Calculated properties

half-Heusler PtTmSb, T = 300 K / r2SCAN meta-GGA / cubic forces at classical thermal displacements percent of harmonic: 16 / four phonon percent of heat carrying phonons scattering: 9 / tunnelling percent of conductivity: 1
cubic PtRb2Cl6 (Fm-3m, no. 225), hole carriers / r2SCAN+SOC / Seebeck coefficient at 300 K (doping 1e+18 per cm³): 733 μV/K / Seebeck coefficient at 300 K (doping 1e+19 per cm³): 535 μV/K / Seebeck coefficient at 300 K (doping 1e+20 per cm³): 337 μV/K / Seebeck coefficient at 300 K (doping 1e+21 per cm³): 143 μV/K
orthorhombic CH4N3Rb (Pnma, no. 62) / r2SCAN+rVV10 / highest phonon frequency: 3463 cm-1 / mean phonon frequency: 1073 cm-1 / Debye temperature of the mean phonon frequency: 2059 K / widest phonon gap: 1469 cm-1 / zero point energy: 199.6 meV/atom / isochoric specific heat at 298 K: 0.702 J/(g K)
Bi2Se2S (Immm) / r2SCAN+rVV10 (remark: has imaginary modes; without LO-TO splitting) / highest zone-center phonon frequency: 223 cm-1